{"compound": "α-beryllium oxide", "system": "As interstitial defect, q = +3", "method": "r2SCAN", "smallest eigenvalue of the on-site force-constant matrix of As [eV/Å²]": 27.3, "As self-force constant in the principal direction of intermediate stiffness [eV/Å²]": 28.6, "on-site force constant of As along the stiffest direction [eV/Å²]": 37.6}
{"compound": "ZnInGaO4", "space_group": "R3m", "system": "interstitial As, ordered model, charge +3", "method": "PBEsol", "remark": "its small supercell probably lowers the symmetry; rough, as an atom is too loosely held to be harmonic", "smallest eigenvalue of the on-site force-constant matrix of As [eV/Å²]": 21.2, "As self-force constant in the principal direction of intermediate stiffness [eV/Å²]": 21.2, "on-site force constant of As along the stiffest direction [eV/Å²]": 23.2}